crystal & space group & system & functional & remark & result \\
\hline
Ni$_{2}$Al$_{3}$ & P-3m1 & Nb-for-Ni substitution & optB86b-vdW on r2SCAN geometries & not checked against measurements; may not be converged with the cell's size & dissolution energy of Nb with elemental bulk Nb and Ni as reference states 3.75 eV \\
deprotonation of [Pb(SO$_{4}$)(H$_{2}$O)$_{3}$] in water to give [Pb(SO$_{4}$)(OH)(H$_{2}$O)]⁻, H$_{2}$O and H⁺ & - & ligand, in any protonation state: sulfate & r2SCAN-D4/SMD//B3LYP-D4 with no outer waters and a literature proton hydration energy & the same calculation in ωB97M-V/SMD missed its lab check; the method's mean absolute error on like measurements is 4.0 log units & pKa (25 °C) 8.9 \\
CoAl & Pm-3m & sheared along [-1-11] on (112), cell otherwise free to relax & DFT-r2SCAN & - & τ$_{true}$(γ = 1.4%) 1.66 GPa; τ$_{true}$(γ = 3.5%) 3.85 GPa; τ$_{true}$(γ = 7%) 6.87 GPa; τ$_{true}$(γ = 10.5%) 9.28 GPa; τ$_{true}$(γ = 14%) 11.2 GPa; τ$_{true}$(γ = 17.5%) 12.6 GPa \\
hydroxylated α-Al2O3(0001), with 15.3 bridging OH per nm² & - & band of the O-H stretch of OH bonded to two Al (one mode per cell) at the reacting site after the step O-H* + RuCp2 → O-Ru(C5H5)* + CpH, 1.4 nm² cell & r2SCAN+rVV10 & not checked against measurements; the product may have lower forms & I$_{IR}$ per cell (E ⊥ surface) 6.8 km/mol \\
fivefold site on the (01-12) surface of GaF$_{3}$ & - & reaction Ga* + 3 F* + 3 Htfac(g) → Ga vacancy + Ga(tfac)3(g) + 3 HF(g) (tfac = trifluoroacetylacetonate) at a top Ga atom (originally bonded to 5 F), simulation cell with a 2.01 nm² cross-section parallel to the surface & HSE06-D3(BJ)//r2SCAN+rVV10 & r2SCAN+rVV10 missed its lab check on which materials etch & overall reaction energy per atom removed 2.96 eV \\
dangling bond on an As atom bonded to two Ga and one As, near the interface of Al$_{2}$O$_{3}$ deposited on the As-terminated GaAs(001) surface & - & 1.6 Å into the GaAs from interface 2, the lower As-terminated (001) face of GaAs against Al2O3, total charge 0, reaction: As-H → H in one of that atom's back bonds & DFT-HSE06 & one path at one site in one model; the bonds that change differ from those named; not checked against measurements & reverse energy barrier 1.22 eV \\
B4 ZnO & - & interstitial Ni atom, lowest-energy state along the hop path & DFT-HSE06 & a rival form or path lies close; not checked against measurements & defect relaxation volume in charge state +2 at E$_{F}$ = E$_{VBM}$ 11.7 Å^3; trace of the relaxation volume tensor for q = +2, E$_{F}$ at the CBM 16.8 Å^3 \\
zinc-blende Ge$_{0.5}$Si$_{0.5}$ & - & Bi-for-Si substitution, ordered model, q = +1 & PBEsol (partly with r2SCAN force constants) + T-matrix & not checked against measurements; from a small supercell, whose images affect the defect strongly; the real, disordered material conducts heat much less well & first (lowest) phonon-scattering resonance frequency, from phase shifts, whether sharp or broad 1.6 THz \\
HfSi2 & Cmcm & free-standing 0.73 nm thick (001) film, 4 atomic layers, 300 K, current along [100] & PBEsol on rescaled r2SCAN geometries & not checked against measurements & ballistic conductance per width G/W at -0.2 eV relative to the Fermi level 4.75 G₀/nm; ballistic conductance per width G/W at -0.1 eV relative to the Fermi level 3.99 G₀/nm; ballistic conductance per width G/W at +0.1 eV relative to the Fermi level 3.76 G₀/nm; ballistic conductance per width G/W at +0.2 eV relative to the Fermi level 3.83 G₀/nm \\
MoOCl$_{4}$* + Si* → MoOCl$_{3}$* + SiCl* over Mo(321) at an Si precoverage of 5.4 per nm² & - & 1.11 nm² of surface per periodic cell & rev-vdW-DF2 & this method missed its lab check on clean surfaces' barriers; it may split as it lands; a lower minimum lies just before the saddle; only an estimate, as no saddle converged; the top lies below the separated reactants or products & transition-state energy relative to the separately adsorbed reactants -0.02 eV \\
one Sb atom on free-standing monolayer 1H-WS2 with a vacancy of one W and three of its S neighbours (cut from the upper face) & - & where it lands from above & r2SCAN+rVV10 & - & d$_{min}$(Sb–S) 2.66 Å \\
(Bi, Na) co-doped BaZrO$_{3}$ perovskite (1 Bi and 1 Na on Ba sites per 8 f.u.) & - & min-energy config. found, stress = 0, SG Pm & r2SCAN+rVV10 & not checked against measurements & average Zr bond length 2.097 Å; smallest nearest-neighbor distance around Zr 2.009 Å; effective number of neighbours coordinating zirconium 5.9; Δr$_{max}$(Zr) from the ideal site 0.15 Å; Δr$_{max}$(O) from the ideal site 0.35 Å \\
a-InZnO (In:Zn = 1:5) & - & O atom (bonded to 1 In and 3 Zn at 1.89 to 2.23 Å), undefected host, quenched structure no. 6 & DFT-r2SCAN & such values missed their lab check; a learned potential made the glass & NQCC C_Q for ¹⁷O 5.01 MHz; EFG tensor asymmetry 0.28 \\
CH$_{3}$ adsorbed on an aluminum-terminated Al$_{3}$Ti(110) slab precovered with 10.7 carbon atoms per nm² & - & 1.4 nm² of surface per periodic cell & rev-vdW-DF2 & the surface itself rearranges; the layer rearranges into a lower form than its reference; the layer has a lower arrangement that the search missed; may include a further rebuilding of the surface & adsorbate net charge from Bader charge analysis -0.74 e; change in work function due to adsorption 0.14 eV; ω$_{max}$ of the adsorbate (harmonic) 3004 1/cm \\
bare Pt(111) surface & - & ordered monolayer of the carboxylic acid C12H24O2 (R-COOH → RCOO* + ½ H2, R = undecyl), packing density 3.75 molecules/nm², 1 per supercell & optB88-vdW on rev-vdW-DF2 geometries & not checked against measurements; noisy by about 0.05 eV & WF of the uncoated surface 6.00 eV \\
PF on the Al/Ru-terminated (110) surface of RuAl & - & - & rev-vdW-DF2 & this method missed its lab check & formation energy taking HF(g), PH$_{3}$(g) and H$_{2}$(g) as reference states -2.35 eV \\
amorphous InGaZnO$_{4}$ surface carrying 6.9 × 10¹⁴ OH/cm² & - & band of the symmetric C-H stretch of CH3 bonded to Sn (3 modes per cell) at the reacting site before the step O-SnMe3* + H2O → O-SnMe2(OH)* + CH4 (earlier: SnMe4 binds at O-H and loses Me as CH4), cell covering 1.2 square nanometres & rev-vdW-DF2 & not checked against measurements; one small patch, and a learned potential made the glass & I$_{IR}$ per cell (E ⊥ surface) 8.9 km/mol \\
layered hexagonal (held flat) Al0.67Sc0.33N with C on 2.08% of the anion sites and O on 2.08% of the anion sites & - & fully relaxed, single Al$_{32}$Sc$_{16}$CN$_{46}$O SQS & r2SCAN+rVV10 & not checked against measurements & lattice parameter a 3.425 Å; c lattice parameter 4.304 Å \\
NbSi2 & P6222 & Zn migration by the vacancy mechanism, on Si's site, paired with a vacancy of Si & DFT-r2SCAN & - & Bader charge of Zn in the lowest-energy configuration -0.06 e; Zn magnetic moment in the lowest-energy configuration 0 Bohr magnetons; relaxation volume Ω$_{rel}$ of the lowest-energy state 1.6 Å^3; shortest Zn–Si interatomic distance in the most stable configuration 2.51 Å; shortest Zn–Nb interatomic distance in the most stable configuration 2.68 Å \\
gaseous Ir(OMe)3 & - & name: trimethoxoiridium & G0W0@ωB97X-D3(BJ)//ωB97X-D3(BJ) & not checked against measurements & binding energy of the occupied level numbered 1 from the HOMO, degenerate sets counted once 8.1 eV; binding energy of the occupied level numbered 2 from the HOMO, degenerate sets counted once 8.3 eV; binding energy of the occupied level numbered 3 from the HOMO, degenerate sets counted once 10.7 eV; binding energy of the occupied level numbered 4 from the HOMO, degenerate sets counted once 11.3 eV; binding energy of the occupied level numbered 5 from the HOMO, degenerate sets counted once 11.9 eV; binding energy of the occupied level numbered 6 from the HOMO, degenerate sets counted once 12.7 eV \\
the reaction (CH3)2NNH2* → CH3N(CH2)NH2* + H* on Ir(111) precovered with 1.9 (Cp) per nm² & - & 1.61 nm² cell & harmonic transition-state theory on optB88-vdW//rev-vdW-DF2 & the same calculation in rev-vdW-DF2 missed its lab check on clean surfaces' barriers; the layer has a lower arrangement that the search missed; any barrier to entering the layer is left out; may be too fast, as any rise to the separated fragments isn't counted & log10(s$_{r}$) at 300 °C, with s$_{r}$ the reactive sticking coefficient without blocking by the layer -0.2 \\
rhombohedral perovskite LaAlO$_{3}$ & - & pair made of a N-for-O substitution and a N-for-O substitution, charge +1, C1 symmetry, local vibrational mode: the only one found about its light atoms, mainly a stretch of N-N & PBEsol at r2SCAN's lattice & its lab check passed, but had no case like this & harmonic wavenumber ν̃ 1038 1/cm \\
amorphous In-Ga oxide (In:Ga = 3:1) & - & In atom (with a share of the trapped electrons; neighbours O at 2.14, 2.16, 2.33 and 2.48 Å; nearest metal In at 2.90 Å; 4.56 Å from the defect) at interstitial H (charge -1; as a hydroxyl; nearest metals Ga at 2.4 Å, In at 2.4 Å, In at 2.5 Å, In at 2.7 Å and In at 3.5 Å) & LAK ΔSCF on r2SCAN geometries & not checked against measurements; a learned potential made the glass; metals trap two of the electrons, and in HSE06 such forms are almost never as stable as charge +1; includes a lasting rearrangement of the glass; without the cell's charged background, about 0.2 eV higher per unit of positive charge & In 3d core-level shift (CLS) from the mean In binding energy in the pristine film -0.12 eV \\
otherwise H-terminated Si(111) & - & band of the symmetric Si-H stretch of SiH3 bonded to Si (one mode per cell) at the reacting site after the step Si2H6(g) → Si2H5* + H* (at two neighbouring top atoms (bare Si and bare Si)), cell covering 1.2 square nanometres & r2SCAN+rVV10 & the product may have lower forms & band position (harmonic approximation) 2200 1/cm; Morse estimate of the anharmonic vibrational wave number 2123 1/cm; harmonic wavenumber ν̃ of the deuterated analogue (D instead of H) 1568 1/cm \\
Si–Ge bond cleavage in SiH$_{2}$(OH)-Ge(SiH$_{3}$)$_{3}$ (a cluster model of SiGe) by F⁻ in aqueous solution & - & associative pathway, 3 additional explicit waters, etchant concentration 1 mol/L & ωB97M-V/SMD//B3LYP-D4 & this method missed its lab check; ωB97M-V's barriers for Ge and SiGe are far above those from measured etch rates & activation free energy at 25 °C (largest rise from the reactants or any earlier minimum) 32.8 kJ/mol; per-bond log10 TST rate (rate in s⁻¹) for 1 M etchant at T = 25 °C 7.0; per-bond log_10(k$_{TST}$/L mol⁻¹ s⁻¹) at 25 °C in the dilute limit 7.0 \\
intermediate in the aqueous cleavage of the In-O bond of In(OH)2(H2O)-OSn(OH)3 (a cluster model of an oxide of In, Ga, Zn or Sn, such as IGZO or ITO) by H2O2 (keeping its O-O bond) & - & 3 further explicit waters, etchant at 1 mol/L, a path on which the metal first binds the new group; at this point: with the bond whole and a new group other than water on the metal & ωB97M-V/SMD//B3LYP-D4 & - & Wiberg bond index (WBI) for the In-O bond to the departing group 0.37; IAO partial charge of the central In 1.59 e; partial charge on the leaving oxygen from intrinsic atomic orbital analysis -0.88 e \\
α-cristobalite SiO$_{2}$(101) bearing 2.4 trimethylsiloxy groups and 2.4 OH per nm² & - & one impact of a neutral 25 eV Ar atom, normal incidence (θ = 0°), target point 0.1 Å from the highest Si atom, passing 0.87 Å from H 2.2 Å above the top and 1.28 Å from C 1.2 Å above the top, slab held at 0 K, depth below the uppermost host atom (negative values above it) & r2SCAN molecular dynamics & the total energy wasn't well conserved; one trajectory, not a mean & E$_{kin}$ of the slab at 1.2 fs 0.00 eV; E$_{kin}$ of the slab at 7.1 fs 0.00 eV; E$_{kin}$ of the slab at 13 fs 0.03 eV; E$_{kin}$ of the slab at 19 fs 0.61 eV; E$_{kin}$ of the slab at 26 fs 3.89 eV; E$_{kin}$ of the slab at 33.1 fs 5.70 eV \\
β-Si3N4 & P63/m & B on Si's site next to Ti on Si's site, charge 0, spin 1/2, about Cs symmetry, nucleus: N with 1 B at 1.63 Å, 1 Si at 1.78 Å and 1 Ti at 1.96 Å, with the most spin & r2SCAN on HSE06 geometries & in a test radical the isotropic part was over 25% off the all-electron value & isotropic ¹⁴N hfcc 44.2 MHz; dipolar hyperfine coupling T of ¹⁴N (A∥ = A$_{iso}$ + 2T) 32.5 MHz \\
gaseous V(OiPr) & - & name: isopropoxovanadium & binary-encounter-Bethe (BEB) theory on G0W0 levels//ωB97X-D3(BJ) & not checked against measurements & total EI cross section (50 eV) 15.0 Å²; total EI cross section (70 eV) 15.8 Å²; total EI cross section (100 eV) 15.5 Å²; total EI cross section (200 eV) 12.5 Å²; total EI cross section (500 eV) 7.50 Å²; total EI cross section (1000 eV) 4.59 Å² \\
N on O's site near the interface of amorphous Al2O3 on amorphous InGaZn4O7 & - & 6.4 Å into the amorphous InGaZn4O7 from interface 1, at a site bonded to 1 Ga + 1 In + 2 Zn & DFT-HSE06 & one site in one model & net spin magnetic moment in charge state 0 1 Bohr magnetons; nearest-neighbor distance of the N atom, to Ga, charge state 0 1.984 Å; Q(N) from IAO analysis, charge state 0 -0.82 e; largest Hirshfeld atomic magnetic moment, on N, in charge state 0 0.68 Bohr magnetons \\
N_O defect near the interface between amorphous HfO$_{2}$ and the amorphous InGa$_{3}$Zn$_{2}$O$_{8}$ beneath it & - & 2.3 Å from interface 1 on the amorphous InGa$_{3}$Zn$_{2}$O$_{8}$ side & DFT-HSE06 & one site in one model; a metastable level; the glass itself may hold the carrier; includes a wider rearrangement of the stack; this method missed its lab check & (+3/+2) charge transition level above the a-InGa$_{3}$Zn$_{2}$O$_{8}$ VBM 2.48 eV; (+2/+1) charge transition level above the a-InGa$_{3}$Zn$_{2}$O$_{8}$ VBM 2.07 eV \\
P63mc phase of InN incorporating 2.0×10²¹ O atoms per cm³ in place of 6.25% of its N atoms & - & periodically doped with neutral impurities, r2SCAN cell parameters from before doping, excluding SOC & HSE06 on r2SCAN geometries & this method missed its lab check & Fermi energy measured from the top of the valence band 2.485 eV; increase in the optical gap ΔE$_{g}$,opt 2.105 eV; electron optical mass 0.510 m₀; bare free-carrier plasmon energy 2.33 eV \\